First-principles data

| crystal | space group | theory | volume by a learned potential, on a structure that it relaxed and DFT didn't [Å³ per atom] | formation energy by a learned potential, on a structure that it relaxed and DFT didn't [eV per atom] | energy above rivals by a learned potential, on a structure that it relaxed and DFT didn't [meV per atom] |
|---|---|---|---|---|---|
| Ni2BeSi3 | P-4m2 | a learned potential, on a structure that the potential relaxed and DFT didn't | 12.34 | -0.317 | 54 |
| K2Pd2In | P-3m1 | a learned potential, on a structure that the potential relaxed and DFT didn't | 34.76 | -0.249 | 122 |